DFT results

optB86b-vdW gives RePt2 (space group Cmcm) a density of states within about 0.2 eV of the Fermi level of 0.695 states/eV per atom.

MACE-MPA-0 (machine-learned potential) gives MgZn3Te4 (space group Pm) a formation energy of -0.6 eV/atom.